First-principles data

With r²SCAN+rVV10, we obtain for pyridine adsorbed on Si(100)-(2×1), with one H on each dimer atom (molecularly adsorbed at 0.85 per nm²) a surface distortion energy of 0.01 eV, an adsorbate preparation energy of 0.01 eV, a ΔE_int of the deformed adsorbate and slab of -0.32 eV and a nonlocal dispersion contribution to the adsorption energy of -0.19 eV.
With DFT-r2SCAN, we obtain for an O atom (bonded to 1 In, 2 Ga and 1 Zn; 3.84 Å from the defect) at an O vacancy holding two H (charge +2; as one H on metal and a hydroxyl; the missing O was bonded to 3 Zn; nearest metals Zn at 1.8 Å, Zn at 2.2 Å, Zn at 2.5 Å, Zn at 3.2 Å and In at 3.7 Å) in melt-quenched amorphous InGaZnO₄ (quench rate 270 K/ps) (remark: not checked against measurements; a learned potential made the glass; without the cell's charged background, about 0.2 eV higher per unit of positive charge; with the core hole its sign may differ) an initial-state oxygen 1s core-electron binding energy minus its mean value in the film without defects of 0.19 eV and an O 1s BE shift (initial state only, same atom, defective minus pristine) of 0.05 eV.
With r²SCAN+rVV10//rev-vdW-DF2, we obtain for H loss from cyclic C(CHC)CHCHCHCH* to cyclic C(CHC)CCHCHCH* and adsorbed H on Al-terminated RuAl(100) (remark: not checked against measurements) a ΔEr (each adsorbed species calculated separately) of 0.62 eV.
Calculations on gaseous GeMe2(SiH3) (name: dimethyl(silyl)germanium) with ωB97M-V//ωB97X-D3(BJ) yield a Ge 4p character of the orbital vacated on vertical ionization of 69 %, a H 1s character of the orbital vacated on vertical ionization of 11 %, a Ge 4s character of the orbital vacated on vertical ionization of 8 %, a C 2p character of the orbital vacated on vertical ionization of 4 % and a √⟨r²⟩ of the orbital emptied upon vertical ionization of 1.9 Å.
Calculations on interstitial C at the coincidence interface of Al-terminated θ-CuAl2(001) with TiN(001) (A = 0.72 nm² per solute, coincidence lattice of 1:4 surface meshes, azimuthal rotation 0°, TiN strained by 0.3% and 0.3%) with DFT-r2SCAN (remark: this method missed its lab check; an idealized interface, with no sites tried inside the TiN) yield a free-surface minus interface segregation energy per solute atom (Rice-Wang, negative = embrittling), with the solute on the TiN fracture surface of 0.89 eV and a solute-induced change in the work of separation per unit area, with the solute left on the TiN fracture surface of 0.20 J/m^2.
With RPBE on rescaled rev-vdW-DF2 geometries, we obtain for substitutional Al at the Si site 2.1 Å below the Ru/Si-terminated CsCl-type RuSi(110) surface (remark: the same calculation in rev-vdW-DF2 missed its lab check on pure metals) an energy to replace one silicon atom with aluminum using the elemental solids as reservoirs of -0.33 eV and a ΔE_seg (this site minus the equivalent site at 4.2 Å depth) of 0.11 eV.
With r²SCAN+rVV10//rev-vdW-DF2, we obtain for the surface dissociation step (CH₃)₂NNH₂* + * → CH₃N(CH₃)NH* + H* on Hf/N-terminated HfN(100) (remark: the same calculation in rev-vdW-DF2 missed its lab check; the program warned about an electronic state; the barrier may be too low, as DFT didn't follow the whole path) a forward activation barrier from the adsorbed reactant of 0.58 eV and an apparent activation barrier, referenced to the gas-phase reactant of -1.04 eV.
With DD-r²SCAN, we obtain for gallium-site titanium in CuAu-type In₀.₅Ga₀.₅As (ordered alloy, ground-state structure in each charge state) (remark: not checked against measurements) a P_min (q = +1, EF at VBM), lowest principal value of the elastic dipole tensor Pij (P > 0 for expansion) of -0.7 eV, an intermediate principal value of the elastic dipole tensor (positive = expansive) for charge state +1, Fermi level at the VBM of 3.3 eV and a largest principal value of the elastic dipole tensor in charge state +1 with the Fermi level at the VBM (positive for lattice expansion) of 3.3 eV.
Calculations on a complex of a missing carbon atom and carbon-site nitrogen in 4H-SiC (in the most stable geometry along its diffusion pathway) with DFT-r2SCAN (remark: a rival form or path lies close; the pair may not be bound; not checked against measurements) yield a defect relaxation volume in charge state +2 at EF = E_VBM of -3.5 Å^3 and a relaxation volume for q = +2, EF at the CBM of -2.7 Å^3.
With ωB97M-V/SMD//B3LYP-D4, we obtain for aqueous Si(CH3)(OCH3)(CH2OC(O)(C(CH3)(=CH2)))-OCH3 (starting structure, before any attack on the bond at the dash) a Wiberg index of the scissile Si–O bond to the leaving group of 0.74, a partial charge on the central Si from IAO population analysis of 1.68 e, an IAO-derived partial atomic charge on the O being displaced of -0.75 e, an E_HOMO of -9.888 eV and a LUMO energy level (E_LUMO, potentially a diffuse state) of 0.735 eV.
Calculations on one Al atom on free-standing graphene with a six-atom hole (one ring) whose 6 rim atoms each carry one H with HSE06+rVV10 on r²SCAN+rVV10 geometries (remark: the same calculation in r2SCAN+rVV10 missed its lab check) yield a binding energy at the global-minimum site with respect to the free atom, positive if bound of 1.30 eV, a ΔETS for atom permeation, referenced to the gas-phase atom of 0.33 eV, an energy of the lowest-energy site referenced to the adatom on the pristine sheet of -0.17 eV and a transition-state energy of through-layer migration, adatom on the pristine layer as reference of 1.47 eV.
With ωB97X-D3(BJ), we obtain for gaseous IrH(CO)2 a permanent dipole moment of 1.49 D.